Calculations on Gd2CuGa3 (space group P6_3/mmc, no. 194) with PBE+U yield a lattice constant a of 5.599 Å and a lattice constant c of 8.634 Å.

Calculations on Ru3Ir2NiCu2 (space group C222, no. 21) with revPBE yield a density of states within about 0.2 eV of the Fermi level of 1.203 states/eV per atom.

As measured, TlCl (CsCl structure, Pm-3m) has a smallest direct gap of 3.41 eV (4.2 K, X6+ to X6-). Calculations on rock-salt TlCl (space group Fm-3m, no. 225) with PBEsol0 yield a calculated smallest direct gap of 3.461 eV.

Calculations on Ag4HfSe2S2 (space group P-42_1m, no. 113) with PBE yield a calculated smallest direct gap of 1.296 eV.

With SCAN, we obtain for ordered NiGe0.25Si0.75 (space group R3, no. 146) (+2.4% strain applied along the [1-100] axis) a calculated band gap of 0.00 eV.

With PBEsol, we obtain for TaWRu3Co3 (space group P4mm, no. 99) a volume of 12.8 Å³/atom.

Calculations on Zn3PSb (space group Cmme) (at 16 GPa) with LDA yield a density of states within about 0.4 eV of the Fermi level of 0.213 states/eV per atom.

With LDA, we obtain for TiWCN (space group P3m1) (-3% uniaxial strain along [0001]) a volume of 9.7 Å³/atom.

Calculations on ScSi2NbO8 (space group I-4m2, no. 119) with LDA yield a calculated band gap of 2.79 eV.

Calculations on ordered Ge0.25Si0.75O2 (space group P2/m, no. 10) with PBEsol yield a lattice constant a of 4.261 Å, a lattice constant b of 2.744 Å, a lattice constant c of 8.546 Å, a density of 4.734 g/cm³, a mean distance to the nearest neighbour of 1.798 Å and a β of the conventional cell of 90.20 °.

With LDA, we obtain for YP (space group Fm-3m, no. 225) a density of states within about 0.2 eV of the Fermi level of 0.116 states/eV per atom.

With LDA, we obtain for CsPbClBr2 (space group P4/mmm, no. 123) a lowest optical phonon at the zone centre (negative if imaginary) of -46.21 cm⁻¹.

Calculations on Al3AsP2 (space group P3m1, no. 156) with LDA yield an electron effective mass of 0.32 m_e.

With PBE, we obtain for ordered Ba0.5Sr0.5HfO3 (space group P4/mmm, no. 123) (-0.5% strain applied along the [001] axis) an electron effective mass of 0.48 m_e.

With PBEsol, we obtain for IrCo2Ga3 (space group P4/mmm) (at 9 GPa) a lattice constant a of 2.886 Å, a lattice constant c of 8.499 Å, a density of 12.18 g/cm³, a mean distance to the nearest neighbour of 2.460 Å, a shortest distance from Ga to its first shell of neighbours of 2.435 Å and a longest distance from Ga to its first shell of neighbours of 3.131 Å.

With SevenNet-l3i5 (machine-learned potential), we obtain for LaGdCuO4 (space group Cmcm, no. 63) a bulk modulus of 123 GPa.

With r²SCAN, we obtain for Sn2Si4CGe5 (space group Cm, no. 8) a shortest distance from Sn to its first shell of neighbours of 2.245 Å and a longest distance from Sn to its first shell of neighbours of 2.269 Å.

With Stillinger-Weber (force field), we obtain for ordered Cd0.5Zn0.5S (space group P3m1, no. 156) (+2% (10-10) biaxial strain) an energy relative to the unstrained cell of 7.567 meV/atom and a mean in-plane stress, positive in tension of 2.613 GPa.

Calculations on InAl5N6 (space group P3m1) (at 15 GPa) with PBEsol yield a lattice constant a of 3.102 Å, a lattice constant c of 15.10 Å, a density of 4.406 g/cm³, a mean distance to the nearest neighbour of 1.867 Å, a shortest distance from N to its first shell of neighbours of 1.835 Å and a longest distance from N to its first shell of neighbours of 2.023 Å.

With r²SCAN+rVV10, we obtain for hexagonal BN (+1.2% strain applied along the [1-100] axis) an energy relative to the unstrained cell of 3.329 meV/atom and a uniaxial stress, positive in tension of 10.34 GPa.

With MACE-MPA-0 (machine-learned potential), we obtain for CuInSnO4 (space group Pmc21) a formation energy of -1.28 eV/atom.

Calculations on Cd2HgZn3Te6 (space group P3m1, no. 156) (P3m1-type order, 40% pairs of dissimilar atoms) with MACE-MPA-0 (machine-learned potential) yield an energy relative to the P3m1 order with 20% unlike pairs of 1.182 meV/atom.

With PET-OMat-S (machine-learned potential), we obtain for TaCo3 (space group Pm-3m) (on the lattice of FeCo3) a shear modulus (Hill average) of 164.2 GPa, a Young's modulus (Hill average) of 426.1 GPa, an elastic constant C11 of 489.9 GPa, an elastic constant C12 of 280.9 GPa, an elastic constant C44 of 222.3 GPa and a Poisson's ratio (Hill average) of 0.297.

With PBEsol, we obtain for a sheet of CaGeSe3 a density of states within about 0.2 eV of the Fermi level of 0.749 states/eV per atom.

Calculations on Nb4Co7Cu (space group P2/m, no. 10) (+1% strain applied along the [001] axis) with PBE yield a density of states within about 0.4 eV of the Fermi level of 1.531 states/eV per atom, an energy relative to the unstrained cell of 0.923 meV/atom and a uniaxial stress, positive in tension of 2.240 GPa.

Calculations on SnZn3Zr4O12 (space group Im-3, no. 204) with PBEsol yield a bulk modulus of 195 GPa.

With PBE, we obtain for AgIn2 (space group I4/mcm, no. 140) a density of states within about 0.2 eV of the Fermi level of 0.374 states/eV per atom and an energy relative to the I4/mmm structure of 49.40 meV/atom.

Calculations on ordered Sc0.5Al0.5N (space group P3m1, no. 156) (using the InAlN2 cell parameters) with r²SCAN (remark: doubtful) yield an electron effective mass of 0.88 m_e.

With PBEsol, we obtain for NiSi2 (space group Fm-3m, no. 225) a bulk modulus of 159 GPa.

Calculations on Sr2AlTaTe6 (space group C2/m, no. 12) with PBEsol yield a volume of 30.9 Å³/atom.

With revPBE, we obtain for CdSnSTe (space group P4/mmm, no. 123) (using the PbSnSTe cell parameters) a density of states within about 0.2 eV of the Fermi level of 0.193 states/eV per atom and a mean Fermi velocity of 6.649 10⁵ m/s.

Calculations on Ga2TeSe (space group P3m1) with rev-vdW-DF2 yield a lowest optical phonon at the zone centre (negative if imaginary) of 22.49 cm⁻¹.